Computed values

- BaZnO2 (P3121), +1.5% biaxial strain in the (0001) plane: PBE+D3(BJ) theoretical smallest valence-to-conduction band gap at the same k-point 2.295 eV
- thallium gallium ditelluride (TlGaTe2), 2D form: PBEsol (remark: doubtful) electron affinity 4.55 eV